Calculated properties

compound; space group; theory; result
orthorhombic ZrSiAs; No. 62; r2SCAN; "field gradient Vzz (As) -9.62 ×10²¹ V/m²; field gradient's asymmetry (As) 0.82; quadrupole coupling size (As) 72.4 MHz; highest NQR line (As) 40.0 MHz"
tetragonal Ti4MoCo3 intermetallic; No. 123; r2SCAN; "field gradient Vzz (Mo) 4.72 ×10²¹ V/m²; field gradient's asymmetry (Mo) 0.00; quadrupole coupling size (Mo) 2.51 MHz; highest NQR line (Mo) 0.753 MHz"
trigonal Sc2MnZn6 intermetallic; No. 164; r2SCAN; "field gradient Vzz (Sc) 2.03 ×10²¹ V/m²; field gradient's asymmetry (Sc) 0.00; quadrupole coupling size (Sc) 10.8 MHz; highest NQR line (Sc) 2.31 MHz; field gradient Vzz (Mn) 0.56 ×10²¹ V/m²; field gradient's asymmetry (Mn) 0.00"
Mg3FeAl8Si10O36; C2; r2SCAN+U; "field gradient Vzz (Fe) 16.4 ×10²¹ V/m²; field gradient's asymmetry (Fe) 0.63"
tetragonal Ga3Ge (gallium germanide); No. 139; r2SCAN; "field gradient Vzz (Ge) 6.83 ×10²¹ V/m²; field gradient's asymmetry (Ge) 0.00; quadrupole coupling size (Ge) 32.4 MHz; highest NQR line (Ge) 5.40 MHz"
RhIr3Ge4; Pm; r2SCAN; "field gradient Vzz (Rh) 7.63 ×10²¹ V/m²; field gradient's asymmetry (Rh) 0.77"
Pa(HPO3)2; P-3m1; r2SCAN+rVV10; "field gradient Vzz (O) 8.32 ×10²¹ V/m²; field gradient's asymmetry (O) 0.08; quadrupole coupling size (O) 5.15 MHz; highest NQR line (O) 1.54 MHz"
orthorhombic Rb2VCl5 (rubidium vanadium chloride); No. 42; r2SCAN+U+rVV10; "field gradient Vzz (Rb) 1.74 ×10²¹ V/m²; field gradient's asymmetry (Rb) 0.00; quadrupole coupling size (Rb) 5.62 MHz; highest NQR line (Rb) 2.81 MHz; field gradient Vzz (V) -11.2 ×10²¹ V/m²; field gradient's asymmetry (V) 0.65"